tetragonal CaZnIn5 in P4/mmm, No. 123, Au_Zn center, 1/4 substitution; DFT-HSE06; near-Fermi-level density of states (DOS, window half-width ≈ 0.4 eV) 0.379 states/eV per atom